| formula | system | theory | remark | result |
|---|---|---|---|---|
| a-Ga-Zn-O (cation ratio Ga:Zn = 1:2) | hydroxyl's O at interstitial H (charge +1) | r2SCAN with a full core hole | such values missed their lab check; a learned potential made the glass; most sites include a lasting rearrangement of the glass | normalized first moment of the O K-edge XAS (528 to 548 eV, 1 eV broadening, aligned to the measured ZnO peak), averaged across the 7 sites with bonds to 1 Ga and 1 Zn 539.48 eV; normalized first moment of the O K-edge XAS (528 to 548 eV, 1 eV broadening, aligned to the measured ZnO peak), averaged across the 6 sites with bonds to 1 Ga and 2 Zn 539.60 eV; O K-edge XAS centroid (528–548 eV, 1 eV broadening, calibrated to the measured ZnO peak, averaged over the 3 O sites bonded to 2 Zn) 539.49 eV; O K-edge XAS centroid (528–548 eV, 1 eV broadening, calibrated to the measured ZnO peak, averaged over the 9 O sites bonded to 3 Zn) 539.34 eV; O K-edge XAS onset shift vs. the same atom without the defect (mean of 27 sites) 1.75 eV; defect-induced shift of the O K-edge XAS onset for the same atom (lowest of 27 sites) 1.07 eV |
| low-density a-InGaZnO4 model with ρ = 5.53 g·cm⁻³ | hydroxyl's O at interstitial H (charge +1) | r2SCAN with a full core hole | such values missed their lab check; a learned potential made the glass; some sites aren't minima in HSE06; some sites include a lasting rearrangement of the glass | normalized first moment of the O K-edge XAS (528 to 548 eV, 1 eV broadening, aligned to the measured ZnO peak), averaged across the 4 sites with bonds to 1 In and 1 Ga 539.45 eV; O K-edge XAS centroid (528–548 eV, 1 eV broadening, calibrated to the measured ZnO peak, averaged over the 3 O sites bonded to 1 In, 1 Ga and 1 Zn) 539.57 eV; O K-edge XAS onset shift vs. the same atom without the defect (mean of 37 sites) 1.76 eV; defect-induced shift of the O K-edge XAS onset for the same atom (lowest of 37 sites) 1.02 eV; maximum signed shift among 37 sites of the O K-edge NEXAFS onset from that of the same atom in the defect-free cell 2.71 eV; 1σ dispersion of the change in onset position of the oxygen K absorption edge over 37 sites 0.37 eV |
| amorphous In-Zn oxide (In:Zn = 1:5) | hydroxyl's O at interstitial H (charge +1) | r2SCAN with a full core hole | such values missed their lab check; a learned potential made the glass; some sites include a lasting rearrangement of the glass | mean O K-edge centroid energy for 27 sites (528–548 eV window, 1 eV broadening, calibrated against the experimental ZnO peak) 539.51 eV; spectral centre of mass of the O K-edge absorption (528 to 548 eV, 1 eV smearing, calibrated using the measured peak of ZnO, minimum among 27 sites) 538.80 eV; O K-edge XANES centroid energy (max. of 27 sites, range 528–548 eV, broadening 1 eV, calibrated to the expt. ZnO peak) 540.04 eV; site-to-site variation (1σ) in the O K-edge XAS centroid energy across 27 sites 0.25 eV; normalized first moment of the O K-edge XAS (528 to 548 eV, 1 eV broadening, aligned to the measured ZnO peak), averaged across the 6 sites with bonds to 1 In and 2 Zn 539.50 eV; O K-edge XAS centroid (528–548 eV, 1 eV broadening, calibrated to the measured ZnO peak, averaged over the 19 O sites bonded to 3 Zn) 539.52 eV |
| amorphous In-Ga-Zn oxide (In:Ga:Zn = 3:1:2) | O atom (of those within 4 Å) whose 1s level changes most at an O vacancy (charge 0) | r2SCAN with a full core hole | such values missed their lab check; a learned potential made the glass; some sites may ionize in a larger cell; some sites include a lasting rearrangement of the glass | mean O K-edge centroid energy for 24 sites (528–548 eV window, 1 eV broadening, calibrated against the experimental ZnO peak) 538.48 eV; spectral centre of mass of the O K-edge absorption (528 to 548 eV, 1 eV smearing, calibrated using the measured peak of ZnO, minimum among 24 sites) 538.12 eV; O K-edge XANES centroid energy (max. of 24 sites, range 528–548 eV, broadening 1 eV, calibrated to the expt. ZnO peak) 539.02 eV; site-to-site variation (1σ) in the O K-edge XAS centroid energy across 24 sites 0.20 eV; normalized first moment of the O K-edge XAS (528 to 548 eV, 1 eV broadening, aligned to the measured ZnO peak), averaged across the 5 sites with bonds to 3 In and 1 Zn 538.45 eV; O K-edge XAS centroid (528–548 eV, 1 eV broadening, calibrated to the measured ZnO peak, averaged over the 5 O sites bonded to 1 In, 1 Ga and 2 Zn) 538.51 eV |
| amorphous In-Ga-Zn-O (In:Ga:Zn = 1:2:1) | random O atom, defect-free | r2SCAN with half a core hole | such values missed their lab check; a learned potential made the glass | mean O K-edge centroid energy for 64 sites (528–548 eV window, 1 eV broadening, calibrated against the experimental ZnO peak) 538.96 eV; spectral centre of mass of the O K-edge absorption (528 to 548 eV, 1 eV smearing, calibrated using the measured peak of ZnO, minimum among 64 sites) 538.33 eV; O K-edge XANES centroid energy (max. of 64 sites, range 528–548 eV, broadening 1 eV, calibrated to the expt. ZnO peak) 539.62 eV; site-to-site variation (1σ) in the O K-edge XAS centroid energy across 64 sites 0.31 eV; normalized first moment of the O K-edge XAS (528 to 548 eV, 1 eV broadening, aligned to the measured ZnO peak), averaged across the 6 sites with bonds to 2 Ga and 1 Zn 539.24 eV; O K-edge XAS centroid (528–548 eV, 1 eV broadening, calibrated to the measured ZnO peak, averaged over the 3 O sites bonded to 3 Ga) 539.58 eV |
| amorphous In-Zn oxide (In:Zn = 1:3) | O atom (of those within 4 Å) whose 1s level changes most at an O vacancy (charge 0) | r2SCAN with half a core hole | such values missed their lab check; a learned potential made the glass; most sites may ionize in a larger cell; some sites aren't minima in HSE06; some sites include a lasting rearrangement of the glass | normalized first moment of the O K-edge XAS (528 to 548 eV, 1 eV broadening, aligned to the measured ZnO peak), averaged across the 3 sites with bonds to 2 In and 2 Zn 538.77 eV; normalized first moment of the O K-edge XAS (528 to 548 eV, 1 eV broadening, aligned to the measured ZnO peak), averaged across the 4 sites with bonds to 3 In and 1 Zn 538.21 eV; normalized first moment of the O K-edge XAS (528 to 548 eV, 1 eV broadening, aligned to the measured ZnO peak), averaged across the 11 sites with bonds to 1 In and 3 Zn 538.56 eV; O K-edge XAS centroid (528–548 eV, 1 eV broadening, calibrated to the measured ZnO peak, averaged over the 7 O sites bonded to 4 Zn) 538.71 eV; O K-edge XAS onset shift vs. the same atom without the defect (mean of 27 sites) -0.32 eV; defect-induced shift of the O K-edge XAS onset for the same atom (lowest of 27 sites) -1.02 eV |